Calculated properties

Task: estimate the PET-OMat-S (machine-learned potential) result for Zr4Ru3PtGe4 in Pm.
Answer: volume 17 Å³ per atom

Task: estimate the LDA result for Zr3CoSi2 in Pnma (remark: doubtful: it includes the strain energy of another functional's geometry).
Answer: energy of formation -0.8 eV per atom

Q: What does PBEsol give for a neutral Bi vacancy (site 2 of 2) in TiBi2FeO6 in R3 (30-atom cell, from the pure elements)?
A: The defect formation energy is 0.1 eV.

Task: estimate the PBEsol+DMFT result for Co5Ni2 in C2/m.
Answer: largest lasting moment of a d shell in the paramagnet 0.951 μB, largest instantaneous moment of a d shell 1.661 μB and mass enhancement of the quasiparticles 2.479

Q: What does HSEsol give for a neutral Ga-on-In antisite (next to 1 Ga, 2 Se and 1 Te) in a sheet of In2Ga4Te5Se (36-atom cell)?
A: The computed widest gap near the Fermi level is 2.082 eV and the computed gap between filled and empty levels is 2.082 eV.

Q: What does PBEsol give for GdYPd6In in P3m1?
A: The energy of formation is -0.7 eV per atom.

Q: What does TM give for Zr replacing Y in YScCS in R3m (1 in 13)?
A: The computed gap between filled and empty levels is 0.000 eV.

Task: estimate the HISS result for Au4AgIn in P2/m.
Answer: density of states within about 0.4 eV of the Fermi level 0.232 states/eV per atom

Q: What does r2SCAN+D3(BJ) give for a neutral Se-site vacancy (site 2 of 5) in ordered Zr0.2Ti0.8Se2 in P-3m1 (45-atom cell)?
A: The density of states within about 0.4 eV of the Fermi level is 0.395 states/eV per atom.

Q: What does HSE12 give for the iron(II) selenate (100) surface in Pmn21 (11.9 Å film) (remark: not the ground state; doubtful: the cell isn't fully relaxed)?
A: The largest spin moment on one atom is 3.603 μB.

Q: What does HSE06 give for a slab model of the (100) surface of SnTe5 (about 11 Å thick) (remark: doubtful)?
A: The density of states within about 0.2 eV of the Fermi level is 0.323 states/eV per atom.

Q: What does HSE06 give for NaCu3ZrTe2S2 in Cmm2?
A: The density is 4.756 g/cm³, the mean distance to the nearest neighbour is 2.499 Å, the lattice constant a is 8.210 Å, the lattice constant b is 8.979 Å, the lattice constant c is 5.913 Å and the mean distance from Te to its 5 nearest neighbours is 2.813 Å.